First-principles data

At the PBE0-D3(BJ) level, the gas-phase reaction CrO2(NEtMe)2 → CrO2(NEtMe) + NEtMe (remark: not checked against measurements) shows a bond dissociation enthalpy, ΔH_298 of 215.7 kJ mol⁻¹ and an entropy of reaction at 298 K and 1 bar of 202 J/(mol K).
According to CCSD(T)//PBE0-D3(BJ), the gas-phase reaction ZnCpMe → ZnCp + Me (remark: the same calculation in ωB97M-V missed its lab check) has a bond dissociation enthalpy, ΔH_298 of 309.4 kJ mol⁻¹.
At the CCSD(T)//PBE0-D3(BJ) level, the gas-phase reaction BF3(C2H4) → BF3 + C2H4 (remark: a ligand is only loosely held) shows a bond dissociation enthalpy, ΔH_298 of 9.1 kJ mol⁻¹.
At the r2SCAN-D4//PBE0-D3(BJ) level, the gas-phase reaction SiMe2Cl2 → SiMe2Cl + Cl shows a bond dissociation enthalpy, ΔH_298 of 469.6 kJ mol⁻¹.
According to CCSD(T)//PBE0-D3(BJ), the gas-phase reaction TeCl(NHtBu) → TeCl + NHtBu (remark: not checked against measurements; spin-orbit coupling is treated only roughly) has a bond dissociation enthalpy, ΔH_298 of 224.1 kJ mol⁻¹.
At the r2SCAN-D4//PBE0-D3(BJ) level, the gas-phase reaction Mg(acac)2(CO) → Mg(acac)2 + CO (acac: acetylacetonato) (remark: not checked against measurements; a ligand is only loosely held) shows a bond dissociation enthalpy, ΔH_298 of 8.4 kJ mol⁻¹.
At the r2SCAN-D4//PBE0-D3(BJ) level, the gas-phase reaction TeFCl → TeCl + F (remark: spin-orbit coupling is treated only roughly) shows a bond dissociation enthalpy, ΔH_298 of 344.1 kJ mol⁻¹.
According to ωB97M-V//PBE0-D3(BJ), the gas-phase reaction Rh(MeCp)(C4H6) → Rh(C4H6) + MeCp (C4H6: butadiene) (remark: not checked against measurements; unsure, as CCSD(T) disagrees) has a bond dissociation enthalpy, ΔH_298 of 415.1 kJ mol⁻¹, a Δ_rG (298 K, 1 bar) of 350 kJ mol⁻¹, a Δ_rG (500 K, 1 bar) of 304 kJ mol⁻¹ and a Δ_rG (700 K, 1 bar) of 260 kJ mol⁻¹.
According to ωB97M-V//PBE0-D3(BJ), the gas-phase reaction GeCl3(OH) → GeCl2(OH) + Cl has a bond dissociation enthalpy, ΔH_298 of 376.1 kJ mol⁻¹, a Δ_rG (298 K, 1 bar) of 334 kJ mol⁻¹, a Δ_rG (500 K, 1 bar) of 304 kJ mol⁻¹ and a Δ_rG (700 K, 1 bar) of 275 kJ mol⁻¹.
At the ωB97M-V//PBE0-D3(BJ) level, the gas-phase reaction ZnMe → Zn + Me shows a bond dissociation enthalpy, ΔH_298 of 68.7 kJ mol⁻¹, a Δ_rG (298 K, 1 bar) of 39 kJ mol⁻¹, a Δ_rG (500 K, 1 bar) of 18 kJ mol⁻¹ and a Δ_rG (700 K, 1 bar) of -4 kJ mol⁻¹.
According to ωB97M-V//PBE0-D3(BJ), the gas-phase reaction SiF4(AsH3) → SiF4 + AsH3 (remark: not checked against measurements; a ligand is only loosely held) has a bond dissociation enthalpy, ΔH_298 of 2.8 kJ mol⁻¹, a Δ_rG (298 K, 1 bar) of -25 kJ mol⁻¹, a Δ_rG (500 K, 1 bar) of -48 kJ mol⁻¹ and a Δ_rG (700 K, 1 bar) of -71 kJ mol⁻¹.
At the PBE0-D3(BJ) level, the gas-phase reaction Rh(thd)(C2H4)2 → Rh(C2H4)2 + thd (thd: 2,2,6,6-tetramethyl-3,5-heptanedionato) (remark: not checked against measurements) shows a bond dissociation enthalpy, ΔH_298 of 361.7 kJ mol⁻¹ and an entropy of reaction at 298 K and 1 bar of 240 J/(mol K).
At the ωB97M(2)//PBE0-D3(BJ) level, the gas-phase reaction CoCl2(AsH3) → CoCl2 + AsH3 (remark: this method missed its lab check) shows a bond dissociation enthalpy, ΔH_298 of 49.5 kJ mol⁻¹.
According to PBE0-D3(BJ), the gas-phase reaction In(NiPr2)3 → In(NiPr2)2 + NiPr2 (remark: not checked against measurements) has a bond dissociation enthalpy, ΔH_298 of 203.6 kJ mol⁻¹ and an entropy of reaction at 298 K and 1 bar of 216 J/(mol K).
According to CCSD(T)//PBE0-D3(BJ), the gas-phase reaction MgCp2(OH2) → MgCp2 + H2O (remark: not checked against measurements) has a bond dissociation enthalpy, ΔH_298 of 21.6 kJ mol⁻¹.
At the ωB97M-V//PBE0-D3(BJ) level, the gas-phase reaction RhCp(CO)(CNMe) → RhCp(CNMe) + CO (CNMe: methyl isocyanide) (remark: not checked against measurements; a ground state's spin is unsure) shows a bond dissociation enthalpy, ΔH_298 of 219.0 kJ mol⁻¹, a Δ_rG (298 K, 1 bar) of 171 kJ mol⁻¹, a Δ_rG (500 K, 1 bar) of 138 kJ mol⁻¹ and a Δ_rG (700 K, 1 bar) of 104 kJ mol⁻¹.
At the ωB97M-V//PBE0-D3(BJ) level, the gas-phase reaction Zr(NEtMe)(OMe)3 → Zr(NEtMe)(OMe)2 + OMe (remark: not checked against measurements) shows a bond dissociation enthalpy, ΔH_298 of 465.0 kJ mol⁻¹, a Δ_rG (298 K, 1 bar) of 413 kJ mol⁻¹, a Δ_rG (500 K, 1 bar) of 375 kJ mol⁻¹ and a Δ_rG (700 K, 1 bar) of 336 kJ mol⁻¹.
According to CCSD(T)//PBE0-D3(BJ), the gas-phase reaction CoCp(CO)(SMe2) → CoCp(SMe2) + CO (remark: a ground state's spin is unsure; a large T1 diagnostic) has a bond dissociation enthalpy, ΔH_298 of 175.6 kJ mol⁻¹.
At the ωB97M(2)//PBE0-D3(BJ) level, the gas-phase reaction MgCp(NEtMe) → MgCp + NEtMe (remark: not checked against measurements) shows a bond dissociation enthalpy, ΔH_298 of 282.0 kJ mol⁻¹.
At the ωB97M(2)//PBE0-D3(BJ) level, the gas-phase reaction Ti(CH2SiMe3)Cl3 → TiCl3 + CH2SiMe3 shows a bond dissociation enthalpy, ΔH_298 of 241.9 kJ mol⁻¹.
According to PBE0-D3(BJ), the gas-phase reaction Sb(OiPr)3 → Sb(OiPr)2 + OiPr (remark: not checked against measurements) has a bond dissociation enthalpy, ΔH_298 of 309.0 kJ mol⁻¹ and an entropy of reaction at 298 K and 1 bar of 195 J/(mol K).
According to ωB97M(2)//PBE0-D3(BJ), the gas-phase reaction Y(triaz)3 → Y(triaz)2 + triaz (triaz: 1,3-diisopropyltriazenido) (remark: not checked against measurements; the functionals disagree widely) has a bond dissociation enthalpy, ΔH_298 of 505.6 kJ mol⁻¹.
According to ωB97M-V//PBE0-D3(BJ), the gas-phase reaction BiH2(OMe) → BiH2 + OMe (remark: not checked against measurements) has a bond dissociation enthalpy, ΔH_298 of 222.6 kJ mol⁻¹, a Δ_rG (298 K, 1 bar) of 176 kJ mol⁻¹, a Δ_rG (500 K, 1 bar) of 144 kJ mol⁻¹ and a Δ_rG (700 K, 1 bar) of 112 kJ mol⁻¹.
At the r2SCAN-D4//PBE0-D3(BJ) level, the gas-phase reaction Ba(OMe)2 → Ba(OMe) + OMe (remark: not checked against measurements) shows a bond dissociation enthalpy, ΔH_298 of 367.4 kJ mol⁻¹.
At the CCSD(T)//PBE0-D3(BJ) level, the gas-phase reaction GaCl3(OH2) → GaCl3 + H2O shows a bond dissociation enthalpy, ΔH_298 of 77.1 kJ mol⁻¹.
According to PBE0-D3(BJ), the gas-phase reaction AlH2(SiH3) → AlH(SiH3) + H (remark: not checked against measurements) has a bond dissociation enthalpy, ΔH_298 of 324.6 kJ mol⁻¹ and an entropy of reaction at 298 K and 1 bar of 108 J/(mol K).
At the r2SCAN-D4//PBE0-D3(BJ) level, the gas-phase reaction Ge(NMe2)4 → Ge(NMe2)3 + NMe2 (remark: not checked against measurements) shows a bond dissociation enthalpy, ΔH_298 of 257.6 kJ mol⁻¹.
According to r2SCAN-D4//PBE0-D3(BJ), the gas-phase reaction Hf(NMe2)2(OiPr)2 → Hf(NMe2)2(OiPr) + OiPr (remark: not checked against measurements) has a bond dissociation enthalpy, ΔH_298 of 482.1 kJ mol⁻¹.
According to ωB97M(2)//PBE0-D3(BJ), the gas-phase reaction Sb(SiMe3)3 → Sb(SiMe3)2 + SiMe3 has a bond dissociation enthalpy, ΔH_298 of 276.5 kJ mol⁻¹.
According to CCSD(T)//PBE0-D3(BJ), the gas-phase reaction HfF3(OH) → HfF3 + OH (remark: not checked against measurements) has a bond dissociation enthalpy, ΔH_298 of 563.0 kJ mol⁻¹.
According to ωB97M-V//PBE0-D3(BJ), the gas-phase reaction SiH3(NEt2) → SiH2(NEt2) + H has a bond dissociation enthalpy, ΔH_298 of 373.9 kJ mol⁻¹, a Δ_rG (298 K, 1 bar) of 339 kJ mol⁻¹, a Δ_rG (500 K, 1 bar) of 314 kJ mol⁻¹ and a Δ_rG (700 K, 1 bar) of 289 kJ mol⁻¹.
At the ωB97M-V//PBE0-D3(BJ) level, the gas-phase reaction B(vinyl)3 → B(vinyl)2 + vinyl (remark: not checked against measurements) shows a bond dissociation enthalpy, ΔH_298 of 452.2 kJ mol⁻¹, a Δ_rG (298 K, 1 bar) of 395 kJ mol⁻¹, a Δ_rG (500 K, 1 bar) of 354 kJ mol⁻¹ and a Δ_rG (700 K, 1 bar) of 313 kJ mol⁻¹.